Computed values

Q: What does HSE06 give for the polar Pca2₁ phase of HfO₂ with 9.38 cat.% Ti (σ = 0, single SQS configuration, Hf₂₉Ti₃O₆₄) (remark: not checked against measurements)?
A: The a-axis lattice parameter is 5.261 Å, the lattice parameter b is 5.003 Å and the c is 5.046 Å.

Q: What does RPBE ΔSCF on r2SCAN+rVV10 geometries give for a surface Rh atom (bonded to 9 Rh, and to C of the adsorbate; 0.1 Å above the adsorbate-free surface's top heavy atom; one of 3 alike) beside intact adsorbed CF on pristine rhodium (111) substrate (adsorbate coverage of 1.01 per nm²) (remark: its lab check passed, but had no case like this)?
A: The Rh 3d5/2 XPS peak position on a Fermi-referenced binding-energy scale calibrated with one measured line is 307.06 eV and the Rh 3d5/2 binding energy shift relative to the substrate peak is -0.16 eV.

Q: What does transition-state theory on optB88-vdW//r2SCAN+rVV10 give for the reaction PhSH → SPh* + H* (by S-H scission, opening one of the surface's Si-O bonds; PhSH = benzenethiol) on amorphous SiO₂ surface bearing 4.1 OH groups per nm² (cell footprint 1.45 nm², gas pressure set to 10 Pa) (remark: r2SCAN+rVV10 missed its lab check on sticking probabilities; one patch of a glass that a learned potential made; the product can fall back, so it assumes a further step that takes 1 s; the slab has a lower form; with estimated vibrations)?
A: The log₁₀ of the net reaction rate per surface site (s⁻¹) at 150 °C, side reactions ignored is -16.5, the log₁₀ of the net reaction rate per surface site (s⁻¹) at 250 °C, side reactions ignored is -16.2, the log₁₀ of the net reaction rate per surface site (s⁻¹) at 350 °C, side reactions ignored is -16.0 and the log₁₀ of the net reaction rate per surface site (s⁻¹) at 450 °C, side reactions ignored is -15.9.

Task: estimate the RPBE on r2SCAN geometries result for Al migration by the vacancy mechanism in Mo2N (space group I41/amd) (on Mo's site, paired with a vacancy of Mo) (remark: not checked against measurements; the host's order may not be its lowest; the perfect host can distort, which makes this less sure; the ideal crystal is unstable in this method; activation energies built on it missed their lab check).
Answer: migration energy along [010] 2.61 eV, Em (3D), upper bound 2.61 eV and highest saddle-point energy for solute jumps, relative to the most stable solute–vacancy pair 0.72 eV